Simulation summary

La₆YAl [No. 123], neutral Al-site vacancy (VAl), 32-site supercell, all Δμ = 0 relative to the elemental phases / GGA-PBEsol / energy of formation 2.3 eV